Formula & Space group & Case & Functional & Remark & Largest shift of a host atom [Å] \\
\hline
TiSnS3Se & P3m1 & neutral O interstitial defect, 24-atom host supercell & PBE+D3(BJ) & - & 0.791 \\
HfZr2TiO8 & I-4 & neutral Ti self-interstitial, 24-atom host supercell & DFT (r2SCAN) & - & 0.232 \\
rutile TiO2 & P42/mnm & neutral H interstitial, 24-atom cell & DFT (LDA) & - & 0.275 \\
SiP2 & Pbam & neutral Si interstitial, 48-atom cell & PBE+D3(BJ) & - & 0.287 \\
perovskite KMgF3 & Pm-3m & neutral O interstitial, 40-atom cell & DFT-PBEsol & - & 1.111 \\
GeSb2S4 & R3m & neutral O interstitial defect, 28-atom host supercell & r²SCAN+rVV10 & - & 1.172 \\
TaMo3N4 & P-3m1 & neutral C interstitial defect, 32-atom host supercell & DFT-PBE & - & 0.795 \\
theta-alumina & - & neutral F interstitial defect, 30-atom host supercell & DFT-PBE & - & 0.493 \\
NbHfTe4 & P-6m2 & neutral Cu interstitial, 24-atom cell & rev-vdW-DF2 & - & 0.184 \\
Zr3NbC4 & R-3m & neutral C interstitial, 32-atom cell & DFT-PBEsol & - & 0.345 \\
Al2PAs & P3m1 & neutral H interstitial defect, 48-atom host supercell & DFT-PBEsol & - & 0.632 \\
TaNbC & P3m1 & neutral B interstitial defect, 27-atom host supercell & DFT-PBE & - & 0.092 \\
Pt2Se3Te & P-3m1 & neutral Se self-interstitial, 36-atom host supercell & PBE+D3(BJ) & - & 0.689 \\
Na2CdSiO4 & C222_1 & neutral He interstitial defect, 32-atom host supercell & DFT (r2SCAN) & - & 0.510 \\
kieserite-type H2FeSO5 & - & neutral H self-interstitial, 36-atom host supercell & DFT-PBEsol & not the ground state & 0.371 \\
Al3GaO6 & R3 & neutral H interstitial, 40-atom cell & DFT-PBE & - & 0.340 \\
CoNiSi4 & R-3m & neutral Co self-interstitial, 24-atom host supercell & DFT-PBEsol & - & 0.084 \\
Ga2Al2SiO8 & C2/m & neutral Li interstitial, 39-atom cell & DFT-PBEsol & - & 0.188 \\
Sr2HfSnO6 & C2/m & neutral O vacancy (4-fold site), 30-atom cell & DFT (r2SCAN) & - & 0.424 \\
SrPbTi2O6 & Amm2 & neutral O self-interstitial, 30-atom host supercell & DFT-PBEsol & - & 0.840 \\
LaYTa2O8 & P2 & neutral Ta interstitial, 24-atom cell & DFT-PBEsol & - & 0.315 \\
ZrWC2 & R-3m & neutral O interstitial defect, 28-atom host supercell & DFT-PBEsol & - & 0.210 \\
FeB-type hafnium monosilicide & - & neutral B interstitial defect, 32-atom host supercell & DFT (r2SCAN) & - & 0.276 \\
Ni2SbTe2 & P63/mmc & neutral H interstitial, 30-atom cell & rev-vdW-DF2 & - & 0.119 \\